Computed values

Mg4N2HF (No. 74) by HSE06 -> calculated band gap 2.58 eV
Ni6Ag2Co3CuSn4 (No. 8) by PET-OMat-S (machine-learned potential) -> average volume per atom 14.0 Å^3/atom
YAu2Al4Si (No. 129), neutral gold antisite on the silicon site, 32-atom cell by HSE06 -> DOS within ~0.4 eV of E_F 0.216 states/eV per atom
Cd2SnGeAs4 (No. 121), (100) face, 14.7 Å film by HSE06 (remark: doubtful: it includes the strain energy of another functional's geometry) -> surface formation energy 0.63 J m-2
YSc2ZrSb2 (No. 107) by TM -> DOS within ~0.4 eV of E_F 1.023 states/eV per atom
AgHg2GaS4 (No. 121), lead at the silver position, 1 in 4 by HSE06 (remark: doubtful: it includes the strain energy of another functional's geometry) -> energy of substitution 1.13 eV
LaPdCuSn2 (No. 129), (100) face, 9.0 Å film by r²SCAN+rVV10 -> surface formation energy 1.25 J m-2
CoPt (R3m) by BEEF-vdW -> magnetic moment per atom 1.03 Bohr magnetons per atom; vs experimental value: CoPt (L1_0, P4/mmm): saturation moment per atom = 0.95 μB (sample only partially ordered, neutron diffraction)
Mo2RhNi (No. 47), neutral nickel vacancy, 32-atom cell by r²SCAN+rVV10 -> DOS within ~0.4 eV of E_F 0.734 states/eV per atom
Au4Cu (No. 139), (001) face, 9.7 Å film by HSE06 -> calculated band gap 0.00 eV
Zr2Ti2GeSi (No. 99), neutral interstitial argon, 24-atom cell, from the pure elements by PET-OMAD-S (machine-learned potential) -> ΔE_f 6.16 eV
ScZrSnC (P-3m1), Nb substituting for Sc, 1 in 8 by r2SCAN -> energy of substitution 0.34 eV
B2 ScZn, gallium at the zinc position, 1 in 16 by r2SCAN -> a-axis length 3.332 Å, average distance from the dopant site to its 8 nearest neighbors 2.891 Å, ΔV_atom/V_atom 0.044 %
Mg2Ge (magnesium germanide) (No. 157), lead at the magnesium position (4-fold site), 1 in 18 by r²SCAN+rVV10 -> DOS within ~0.4 eV of E_F 0.251 states/eV per atom
Ag4Cu (No. 129), (100) face, 7.1 Å film by HSE12 -> DOS within ~0.2 eV of E_F 0.232 states/eV per atom
TiTaMo2 (No. 123), neutral tantalum vacancy, 32-atom cell, from the pure elements by r²SCAN+SOC -> ΔE_f 3.68 eV
CrRh4, (110) film, about 13 Å thick ({210} on the underlying cubic axes) by r2SCAN (remark: doubtful) -> DOS within ~0.2 eV of E_F 1.137 states/eV per atom, spin polarization P close to the Fermi level 25.72 %, highest spin moment of any atom 2.963 μ_B
spinel cadmium indium selenide (No. 227), neutral cadmium antisite on the indium site, 28-atom cell, from the pure elements by LDA (remark: doubtful: it includes the strain energy of another functional's geometry) -> ΔE_f 1.19 eV
SrFeRhAs2 (No. 119), (100) face, 7.9 Å film by PBEsol (remark: doubtful) -> magnetic moment per atom 0.13 Bohr magnetons per atom
HfSnPtS6 (P312), sheet, 4 layers by optB88-vdW -> EA 5.18 eV
Ca2ScBiO6 (No. 14), (010) face, 8.6 Å film by PBEsol -> surface formation energy 1.25 J m-2
Rh6Al2B (No. 225), cadmium at the aluminum position, 1 in 8 by OFR2 (remark: doubtful: it includes the strain energy of another functional's geometry) -> energy of substitution 1.76 eV
YbPtGe (No. 62), (010) face, 4.4 Å film by r2SCAN -> average nearest-neighbor distance ⟨d_NN⟩ 2.612 Å, film thickness (nucleus to nucleus) 2.455 Å, min. internuclear distance 2.471 Å
TiRuGe (No. 62) by r2SCAN -> a-axis length 6.087 Å, cell length b 4.011 Å, length of lattice vector c 7.417 Å
Sc4RuPd3 (P4/mmm), (110) surface, 11.3 Å film by HSE06 -> calculated band gap 0.00 eV
Mg3RhPt2 (P-3m1) by r2SCAN -> DOS within ~0.4 eV of E_F 0.230 states/eV per atom
Mg2Ga (No. 155), (10-10) face, 4.6 Å film by PBEsol -> average nearest-neighbor distance ⟨d_NN⟩ 2.834 Å, film thickness (nucleus to nucleus) 3.643 Å, min. internuclear distance 2.759 Å
Mo2S3Te (No. 26), 2D sheet, 1 layer by r²SCAN+rVV10 -> formation energy per atom -0.78 eV atom⁻¹
fcc palladium, substitutional niobium atom, 1 in 27 by OFR2 (remark: doubtful: it includes the strain energy of another functional's geometry) -> energy of substitution -2.90 eV
TaNb2CN2 (P-6m2), O substituting for N (next to 3 Nb and 3 Ta), 1 in 16 by r2SCAN -> energy of substitution -0.97 eV
Ba2CaFeO6 (No. 225), (110) face, 8.7 Å film by LDA -> magnetic moment per atom 0.38 Bohr magnetons per atom
Na2SnGeF4Br2 (Pm) by HSE06 -> average volume per atom 20.7 Å^3/atom